compound	symmetry	theory	mean distance between the lutetium site and the 8 closest atoms [Å]
LuTaO4	P21/c	DFT-PBE	2.433
YLuTa2O8	No. 3	DFT (LDA)	2.283